Computed values

Compound  Theory  Remark  Result
SiClI(ads) on Si-terminated MoSi2(112), tetragonal phase  optB88-vdW//rev-vdW-DF2  the same calculation in rev-vdW-DF2 missed its lab check  formation energy (against HCl(g), SiH4(g), HI(g) and H2(g)) -2.43 eV
CH3C(CH2)NC(CH3)NC(CH2)CH2(ads) on Cu(111)  rev-vdW-DF2  this method missed its lab check  formation energy (against CH4(g), NH3(g) and H2(g)) 8.62 eV